Computed values

derived from HSE06, and from the study of self-trapping (r2SCAN, with the carrier's self-interaction removed), with any spin-orbit correction predicts that tetragonal Cd1 F2 [P42/mnm, no. 136] has a calculated E_g (incl. any SOC shift) − STH level depth of 3.15 eV.